First-principles data

compound, space group, functional, result
tetragonal Ga3Au5Sr2, P-4m2, r²SCAN, mean Bader basin volume V_Bader of Sr 18.8 Å3; mean Bader basin volume V_Bader of Au 24.8 Å3; mean Bader basin volume V_Bader of Ga 18.7 Å3
tetragonal AuRuCa2N, P4/mmm, r²SCAN, mean Bader basin volume V_Bader of Ca 13.0 Å3; mean Bader basin volume V_Bader of Ru 23.1 Å3; mean Bader basin volume V_Bader of Au 32.8 Å3; mean Bader basin volume V_Bader of N 12.7 Å3
rhombohedral Ru4Bi3YO14, R-3m, r²SCAN, mean Bader basin volume V_Bader of Y 12.4 Å3; mean Bader basin volume V_Bader of Bi 16.5 Å3; mean Bader basin volume V_Bader of Ru 11.1 Å3; mean Bader basin volume V_Bader of O 11.9 Å3
orthorhombic Pd2La3Si3, Cmcm, r²SCAN, mean Bader basin volume V_Bader of La 22.7 Å3; mean Bader basin volume V_Bader of Pd 23.3 Å3; mean Bader basin volume V_Bader of Si 24.3 Å3